Computed values

Calculations on an O atom (in C9H24N3O3Zr; bonded to 2 O) of the adsorbed product of the step O-Zr(NEtMe)3* + O3 → O-Zr(NEtMe)2(NMeCHMe-OOOH)* (earlier: Zr(NEtMe)4 binds at O-H and loses NEtMe as HNEtMe) on (101) surface of α-cristobalite SiO2 with a single-silanol density of 4.9 nm⁻² (coverage 0.61 per nm²) with r²SCAN on r²SCAN+rVV10 geometries (remark: the product may have lower forms; less sure, as electrons probably drifted into a level that the hole pulls down) yield a Bader charge of O (with the core hole, counting its charge) of 0.00 e and an adsorbate's gain of Bader electrons with the core hole (which overstates the charge transfer) of 0.09.
With r2SCAN, we obtain for a pair of substitutional tungsten (replacing molybdenum) and interstitial oxygen atoms in Mo (Im-3m) (108-site supercell, 1.94 Å apart, sharing no host neighbours, O beside 4 Mo) a change in the relaxation volume on pairing of 0.3 Å³, a largest displacement of a host atom of 0.36 Å, a Bader charge of W of 0.10 e, a shortest W-Mo distance of 2.58 Å, a displacement of W off the lattice site of 0.36 Å and a Bader charge of O of -1.29 e.
Calculations on the Hf_Al–C_Al center in corundum (Al2O3) (charge +1, spin 1/2, about C3 symmetry, nucleus: Hf with 6 O at 1.99 to 2.08 Å, part of the defect, 3.09 Å from the atom with the most spin) with DD-PBE0 on HSE06 geometries (remark: this charge is never the stable one; the isotropic part lacks core polarization) yield an isotropic ¹⁷⁷Hf hyperfine coupling a of -5.79 MHz and an axial ¹⁷⁷Hf hyperfine coupling b (A∥ = a + 2b) of 0.10 MHz.
Calculations on BeCl2(s) (framework structure, space group I41/acd, 16 formula units per primitive cell) with PBE0-D4//rev-vdW-DF2 (remark: the same calculation in rev-vdW-DF2 missed its lab check on differences between like compounds; melting and decomposition are ignored) yield a log10 of the vapor pressure in Pa (25 °C) of -10.2, a log10 of the vapor pressure in Pa (250 °C) of 0.3, a log10 of the vapor pressure in Pa (300 °C) of 1.6, a log10 of the vapor pressure in Pa (350 °C) of 2.7 and a sublimation temperature at a vapor pressure of 1 Torr of 597 K.
Calculations on the point defect As_Ga in GaP (in its lowest form at each charge) with HSE06 (remark: not checked against measurements) yield an isotropic principal value of the elastic dipole (positive if it expands the crystal) (charge 0) of 4.9 eV.
With harmonic transition-state theory on optB88-vdW//rev-vdW-DF2, we obtain for the reaction Ir(MeCp)(cod)* + O* → Ir(cyclo[CCH2CH2CHCHCH2CH2CH])(MeCp)* + OH* on Ir(111) precovered with 7.4 O per nm² (1.61 nm² cell, cod: 1,5-cyclooctadiene) (remark: the same calculation in rev-vdW-DF2 missed its lab check on clean surfaces' barriers; includes a transfer of charge that depends on the cell, and is probably overstated; may be too fast, as any rise to the separated fragments isn't counted) a log10 of the forward rate constant in s⁻¹ (200 °C, per site at unit coverages) of 1.1, a log10 of the forward rate constant in s⁻¹ (300 °C, per site at unit coverages) of 3.3 and a log10 of the forward rate constant in s⁻¹ (400 °C, per site at unit coverages) of 4.8.
Calculations on intergranular diffusion of Pd along the Σ5 (310)[001] symmetrical tilt boundary in fcc Cu with RPBE (remark: the same calculation in r2SCAN missed its lab check) yield a segregation energy from its most stable site in bulk Cu (negative if bound) of -0.34 eV.
Calculations on an O atom (bonded to Ru, and to Si of the surface; one of 2 alike) of intact adsorbed RuO4 on Si(110) with a full monolayer of H, one bound to each top Si atom (coverage 0.80 per nm²) with r²SCAN ΔSCF on r²SCAN+rVV10 geometries (remark: not checked against measurements; at best metastable, as a reacted form is lower; a bond of the surface opens; less sure, as electrons probably drifted into a level that the hole pulls down) yield a core-level O 1s binding-energy shift (relative to O bonded to Ru in gaseous RuO4) of -3.51 eV and a final-state (screening) part of the O 1s shift (relative to O bonded to Ru in gaseous RuO4) of -1.58 eV.
Calculations on one impact of a neutral 25 eV Ar atom on hydroxylated monoclinic HfO2(-111), with 2.3 terminal OH and 2.3 bridging OH per nm², after adding 3.1 HF per nm² (incident along the normal, aimed at a point 0.1 Å from the highest Hf atom, on a line that passes 0.69 Å from F 0.3 Å above the top and 0.10 Å from Hf 1.6 Å below the top, slab at 0 K, at the moment of the greatest force on the projectile) with PBEsol on r²SCAN geometries (remark: not checked against measurements; one trajectory, not a mean) yield a potential energy (relative to the slab at rest and the projectile far away) of 7.15 eV.
Calculations on the Zn_Sn–Ga_Sn center in rutile SnO2 (P4_2/mnm) (charge -2, spin 1/2, about Cs symmetry, nucleus: Sn with 6 O at 1.99 to 2.11 Å, 3.71 Å from the atom with the most spin) with PBEsol on HSE06 geometries yield a net spin on the atom (in its Voronoi cell) of -0.001 electrons.
Calculations on carbon substituting for oxygen together with added fluorine near the amorphous SiO2/amorphous InGaZnO4 interface (1.7 Å into the amorphous InGaZnO4 from interface 1) with TASK (remark: one site in one model; the glass itself may hold the carrier; the passivant doesn't stay bonded at the defect; includes a wider rearrangement of the stack; an unsure charge correction; the same calculation in HSE06 missed its lab check) yield a transition level above valence band of amorphous InGaZnO4 (+5/+3) of 2.02 eV and a transition level above valence band of amorphous InGaZnO4 (+3/-1) of 2.07 eV.
Calculations on the reaction H2O* → OH* + H* on Rh(211) precovered with 7.5 O per nm² (1.07 nm² cell) with harmonic transition-state theory on rev-vdW-DF2 (remark: this method missed its lab check on clean surfaces' barriers) yield a log10 of the forward rate constant in s⁻¹ (200 °C) of 1.5, a log10 of the forward rate constant in s⁻¹ (300 °C) of 3.3, a log10 of the forward rate constant in s⁻¹ (400 °C) of 4.7, a log10 of the backward rate constant in s⁻¹ (300 °C, per site at unit coverages) of 4.7 and a log10 of the reaction probability per collision from the gas (300 °C, if the layer doesn't block it) of -7.6.